{"formula": "a-TiO2 (4.1 OH/nm²)", "case": "reaction O-[C3H9Si]* + Ru(EtCp)2 → O-Ru(EtCp)* + [C3H9Si]EtCp (Ru(EtCp)2 = bis(ethylcyclopentadienyl)ruthenium) at a full inhibitor layer of (dimethylamino)trimethylsilane (bound by SiMe3(NMe2) + H* → SiC3H9* + C2H7N; 3.4 per nm²), less one molecule per cell,, simulation cell cross-section 1.46 nm²", "xc": "HSE06-D3(BJ)//r2SCAN+rVV10", "remark": "not checked against measurements; one patch of a glass that a learned potential made", "ΔETS (vs. separated reactants) [eV]": 3.35, "activation energy Ea referenced to the adsorbed state [eV]": 4.39, "ΔEr for forming the adsorbed products from the non-interacting reactants [eV]": 2.46, "energy of the separated products relative to the separated reactants [eV]": 2.85}
{"formula": "GaAs", "sg": "F-43m, #216", "case": "isotropic in-plane tensile strain, (100) orientation, out-of-plane lattice spacing optimized", "xc": "r²SCAN", "bond distance r_Ga–As (bond with the largest elongation, ε_biaxial = 21.1%) [Å]": 2.650, "bond distance r_Ga–As (bond with the largest elongation, ε_biaxial = 22%) [Å]": 2.655, "bond distance r_Ga–As (bond with the largest elongation, ε_biaxial = 22.5%) [Å]": 2.657, "bond distance r_Ga–As (bond with the largest elongation, ε_biaxial = 23%) [Å]": 2.644}
{"formula": "monoclinic HfO2", "sg": "P2_1/c, #14", "case": "Al_Hf center, charge -1, C1 symmetry, atom: the defect's Al, with 6 O as neighbours", "xc": "r²SCAN", "Einstein frequency along the stiffest axis (all other atoms fixed) [cm⁻¹]": 403, "second-highest vibrational wavenumber from the single-atom partial Hessian (all other atoms frozen) [cm⁻¹]": 340, "Einstein-oscillator wavenumber ν̃_E for one atom vibrating along its axis of smallest force constant in an otherwise rigid lattice [cm⁻¹]": 304}
{"formula": "amorphous In-Zn oxide (In:Zn = 1:3)", "case": "O atom (bonded to 4 Zn; 2.64 Å from the defect) at an O vacancy (charge +2; the missing O was bonded to 1 In and 3 Zn; nearest metals Zn at 1.7 Å, In at 2.0 Å, Zn at 2.6 Å, Zn at 3.1 Å and Zn at 3.2 Å)", "xc": "HSE06 on r2SCAN geometries", "remark": "such values missed their lab check; a learned potential made the glass", "¹⁷O C_Q [MHz]": 1.46}
{"formula": "Pca2₁ HfO2 with 9.38% Zn on cation sites, compensated by vacancies on 4.69% of O sites", "case": "zero stress, single Hf29Zn3O61 SQS, single domain, axis 1 ∥ long axis, axis 3 ∥ P (fluorite reference)", "xc": "HSE", "remark": "not checked against measurements", "elastic modulus C44 [GPa]": 72, "elastic modulus C55 [GPa]": 67, "elastic modulus C66 [GPa]": 94}
{"formula": "a polycrystalline fcc Au interconnect line with a 0.5 nm nonconducting liner", "case": "trench twice as deep as wide, 295 K, diffuse walls, grains as long as the conductor is wide", "xc": "LAK + a Boltzmann-Landauer line model", "remark": "not checked against measurements; some of the line model's inputs missed their lab checks; the functionals differ widely on the bulk resistivity; the grain boundaries' resistance may not be converged; the grain boundaries' resistance may depend on the cell", "resistance per length, 8 nm wide trench [Ω/μm]": 1550, "resistance per length, 10 nm wide trench [Ω/μm]": 807, "resistance per length, 15 nm wide trench [Ω/μm]": 261, "resistance per length, 20 nm wide trench [Ω/μm]": 122, "resistance per length, 50 nm wide trench [Ω/μm]": 13.0}
{"formula": "single Mg atom on unsupported 1H-phase WSe2 monolayer with a W vacancy and three of the Se atoms bonded to it also missing, cut from the upper face", "case": "landing site when arriving from above, periodic 77-atom sheet", "xc": "HSE06+rVV10 on r2SCAN+rVV10 geometries", "ε_HOMO relative to E_vac on the atom's side [eV]": -5.41, "LUMO energy relative to the vacuum level on the atom's side [eV]": -4.52}
{"formula": "bare tungsten(110)", "case": "reaction HfCpCl3 → Hf(C5H5)Cl2* + Cl* (HfCpCl3 = trichloro(cyclopentadienyl)hafnium) at a full inhibitor layer of acetylacetone (enol) (bound by Hacac → C5H7O2* + ½ H2; 2.7 per nm²), 10 Pa gas pressure, 1.48 nm² cell", "xc": "transition-state theory on r2SCAN+rVV10", "remark": "not checked against measurements; from a constrained structure, not a true saddle; the product can fall back, so it assumes a further step that takes 1 s; with estimated vibrations", "log10 of the site-normalized net reaction rate in s⁻¹ at 150 °C, with competing channels neglected": -27.7, "log10 of the site-normalized net reaction rate in s⁻¹ at 250 °C, with competing channels neglected": -25.3, "log10 of the site-normalized net reaction rate in s⁻¹ at 350 °C, with competing channels neglected": -23.6}
{"formula": "amorphous SiO2 with 4.1 OH per nm²", "case": "reaction [C2H2N3]* + HfCp(NMe2)3 → NMe2* + [C2H2N3]Hf(C5H5)(NMe2)2 (HfCp(NMe2)3 = (cyclopentadienyl)tris(dimethylamido)hafnium) at a full inhibitor layer of 1,2,4-triazole (bound by triazole + OH* → C2H2N3* + H2O; 3.4 per nm²), less one molecule per cell,, 1.45 nm² cell", "xc": "rev-vdW-DF2//r2SCAN+rVV10", "remark": "not checked against measurements; one patch of a glass that a learned potential made; the by-product is still bonded; the slab has a lower form", "energy of reaction for forming the intermediate from isolated reactants (by-product not yet released) [eV]": -0.84}
{"formula": "elementary step AlH2F* + * → AlHF* + H* on Ru(0001)", "xc": "rev-vdW-DF2", "remark": "this method missed its lab check", "energy barrier for the surface reaction from the adsorbed initial state [eV]": 0.06, "apparent activation barrier, referenced to the gas-phase reactant [eV]": -3.45}
{"formula": "gaseous SnHEt", "case": "name: ethylhydridotin", "xc": "binary-encounter-Bethe (BEB) theory on Hartree-Fock orbitals with an ωB97M-V threshold", "remark": "not checked against measurements", "total electron ionization (EI) cross-section maximum [Å²]": 10.8, "electron kinetic energy at the ionisation cross-section peak (E_peak) [eV]": 60}
{"formula": "cubic AlAs", "case": "V_As center, charge +3, atom: Al with 3 As at 2.39 Å, 3.1 Å from the defect", "xc": "HSE06 ΔSCF on r2SCAN geometries", "remark": "such values missed their lab check, which had only other elements", "change in aluminum 2p binding energy from its perfect-crystal value [eV]": 1.51}
{"formula": "gas-phase reaction [AlCl2(NMe2)]2 → 2 AlCl2(NMe2)", "xc": "a collision-limit estimate on ωB97M(2)//PBE0-D3(BJ)", "remark": "not checked against measurements", "maximum possible log10 k∞ at 200 °C, k∞ in s⁻¹": -9.9, "maximum possible log10 k∞ at 300 °C, k∞ in s⁻¹": -4.6, "maximum possible log10 k∞ at 400 °C, k∞ in s⁻¹": -0.9}
{"formula": "Al0.67Sc0.33N, layered hexagonal, buckling suppressed by constraint, La dopant on 12.5% of cation sites", "case": "zero pressure, one Al26Sc16La6N48 SQS", "xc": "GGA-PBEsol", "remark": "not checked against measurements", "lattice parameter a [Å]": 3.596, "lattice constant c [Å]": 4.349}
{"formula": "amorphous In-Ga-Zn oxide (In:Ga:Zn = 1:3:6)", "case": "O atom (neighbours Ga at 1.94 Å (which has 3 O), Zn at 2.00 Å (4 O), Zn at 2.01 Å (4 O), In at 2.25 Å (6 O); 2.6 Å from the defect) at an O vacancy (charge +1; the missing O was bonded to 1 Ga and 3 Zn; nearest metals Ga at 1.7 Å, Zn at 2.1 Å, Zn at 2.4 Å, Zn at 2.7 Å and Zn at 3.3 Å)", "xc": "LAK on r2SCAN geometries", "remark": "not checked against measurements; a learned potential made the glass; this form is never the stable one in HSE06", "oxygen-17 isotropic hyperfine coupling (HFC) [MHz]": -119, "¹⁷O hyperfine tensor eigenvalue closest to zero [MHz]": -106, "principal value of A(¹⁷O) with the second-largest magnitude [MHz]": -106, "largest-magnitude ¹⁷O A-tensor principal component [MHz]": -145}
{"formula": "Pca2₁ ZrO2 with 6.25% Y on cation sites, compensated by vacancies on 1.56% of O sites", "case": "ε = +3% (biaxial), (001) film, Zr30Y2O63 SQS supercell, uniform P reversal, oxygen moving across the cation planes via a Pbcm structure", "xc": "GGA-PBEsol", "remark": "not checked against measurements", "energy barrier for polarization reversal [meV per formula unit]": 146.4, "E_reversed − E_initial (dopants fixed in place) [meV per formula unit]": 3.4, "spontaneous polarization Ps (half the switched charge along c) [μC/cm²]": 71.6}
{"formula": "one added water molecule (whole or as two hydroxyls) in amorphous InGaZnO4 (cooled at 270 K/ps)", "case": "at a site beside a void where it rests at charge 0 as two hydroxyls, with O bonded to Ga at 2.04 Å, In at 2.15 Å, In at 2.27 Å, and O bonded to Zn at 2.00 Å, In at 2.22 Å, In at 2.35 Å", "xc": "r²SCAN", "remark": "a learned potential made the glass; not checked against measurements, and a related check on crystals missed; one site in one model", "dissociation energy ΔE_diss (intact molecule → two hydroxyls) [eV]": -0.34}
{"formula": "hydrolysis of the Si–O bond in the SiO2 cluster model SiF3-OSiH3 by H2O in aqueous solution", "case": "3 additional explicit water molecules, pure water, associative mechanism", "xc": "DLPNO-CCSD(T)/CBS//B3LYP-D4 plus ωB97M-V/SMD solvation", "remark": "this method missed its lab check; in ωB97M-V/SMD it lies below a neighboring minimum, so is no barrier from that side", "relative free energy of the second transition structure (H transfer) at 25 °C, with the sum of the isolated reactants set to zero [kJ mol⁻¹]": 21.4}
{"formula": "SiO2/Si0.25Ge0.75(001) with the substrate at its relaxed lattice constant", "case": "mean line of the regular Ge atoms inside the Si0.25Ge0.75 in a stack", "xc": "PBEsol on HSE06 geometries", "remark": "one small model of the interface; the alloy is an ordered stand-in", "site-to-site standard deviation of the initial-state Ge 2p binding energy shift [eV]": 0.05}
{"formula": "an isolated pair of neutral Al and Re atoms", "case": "lowest electronic state found, classical scattering by the repulsive part of the potential, by centre-of-mass energy", "xc": "scalar-relativistic r2SCAN", "remark": "not checked against measurements", "σm at 100 eV [Å²]": 3.89, "σm at 300 eV [Å²]": 2.36, "σm at 1000 eV [Å²]": 1.22, "σm at 3000 eV [Å²]": 0.616}
{"formula": "gaseous Mo(CO)5(OH2)", "case": "name: aquapentacarbonylmolybdenum", "xc": "B2GP-PLYP-D3(BJ)//ωB97X-D3(BJ)", "remark": "not checked against measurements", "IP_vert [eV]": 8.01, "IE_ad [eV]": 7.70, "vertical EA [eV]": 0.87, "adiabatic electron affinity (optimised anion fragmented but still loosely held together) [eV]": 1.40, "vertical detachment energy of the anion (weakly bound fragments) [eV]": 2.45}
{"formula": "diamond cubic Si", "sg": "Fd-3m", "case": "Mg on Si's site, charge +1, spin 3/2, about Td symmetry, nucleus: Si with 4 Si at 2.35 to 2.36 Å, 7.73 Å from the atom with the most spin, mean of 12 alike", "xc": "HSE", "remark": "the isotropic part lacks core polarization", "isotropic hyperfine interaction with the ²⁹Si nucleus [MHz]": -1.69, "A_dip(²⁹Si) (A∥ = A_iso + 2A_dip) [MHz]": -0.78}
{"formula": "the gas-phase ion-pair formation e⁻ + SnCl4(OH2) → SnCl3(OH2)⁺ + Cl⁻ + e⁻", "xc": "PBE0-D3(BJ)//ωB97X-D3(BJ)", "remark": "not checked against measurements", "thermochemical reaction threshold ΔE(0 K) [eV]": 7.27}
{"formula": "dissociative electron capture by gaseous BF2Cl to give BFCl⁻ and atomic fluorine", "xc": "B2GP-PLYP-D3(BJ)//ωB97X-D3(BJ)", "remark": "not checked against measurements", "thermochemical reaction threshold ΔE(0 K) [eV]": 5.91}